Computed values

| formula | symmetry | system | functional | remark | defect formation enthalpy ΔH$_{f}$ [eV] |
|---|---|---|---|---|---|
| MgCd$_{5}$S$_{6}$ | R3 | point defect Cd$_\text{i}^{0}$, 24-atom supercell, elemental reference states | HSE06 | doubtful: it includes the strain energy of another functional's geometry | 2.76 |
| Hf$_{3}$SnN$_{2}$ | P6$_{3}$/mmc | point defect Sn$_\text{Hf}^{0}$ (6-fold site), 36-atom supercell, elemental reference states | HSE06 | doubtful: it includes the strain energy of another functional's geometry | 7.13 |
| Ta2MoSi2C5 | P3m1 | neutral Si vacancy (site 2 of 2), 40-atom cell, from the pure elements | WC | doubtful: it includes the strain energy of another functional's geometry | 4.65 |
| Cd6SSe2Te3 | P-4m2 | neutral S interstitial, 24-atom cell, from the pure elements | PET-OMat-S (machine-learned potential) | - | 1.03 |
| Hf$_{5}$Mo$_{5}$Ge$_{6}$ | P321 | point defect Mo$_\text{Hf}^{0}$ (8-fold site), 32-atom supercell, elemental reference states | r2SCAN+SOC | - | 1.05 |
| In$_{5}$Ga$_{2}$As$_{7}$ | P1 | point defect Ga$_\text{In}^{0}$ (site 5 of 5), 28-atom supercell, elemental reference states | MACE-MPA-0 (machine-learned potential) | - | -0.14 |
| Ta3NbMo2 | P4/mmm | neutral Nb-on-Ta antisite (8-fold site), 24-atom cell, from the pure elements | HSE06 | doubtful: it includes the strain energy of another functional's geometry | 0.15 |
| NbWMo$_{6}$ | P4/mmm | point defect Nb$_\text{W}^{0}$, 32-atom supercell, elemental reference states | PET-OMAD-S (machine-learned potential) | - | -0.31 |
| In$_{3}$Ga$_{3}$As$_{2}$Sb$_{4}$ | P3m1 | point defect V$_\text{In}^{0}$ (site 1 of 3), 36-atom supercell, elemental reference states | r2SCAN+D3(BJ) | doubtful: it includes the strain energy of another functional's geometry | 2.10 |
| In$_{4}$AsSb$_{3}$ | I-42m | point defect V$_\text{As}^{0}$, 32-atom supercell, elemental reference states | PBEsol | doubtful | 2.15 |
| α-WP$_{2}$ | - | point defect Cu$_\text{i}^{0}$, 36-atom simulation cell, P-rich chemical potentials | r2SCAN+SOC | doubtful: it includes the strain energy of another functional's geometry | 2.29 |
| MgAu$_{8}$Ga$_{2}$ | P-1 | point defect V$_\text{Ga}^{0}$, 33-atom supercell, elemental reference states | PBEsol | - | 0.76 |